## fluorinated β-Ga2O3(010), with 11.6 F per nm², vacancy left by removing a top Ga atom (originally bonded to 3 F and 2 O) and 3 F, 1.37 nm² cell
r2SCAN+rVV10 results
remark: not checked against measurements; the surface is metastable, as it has a lower form
change in energy once the other metal atoms can change sites: -1.22 eV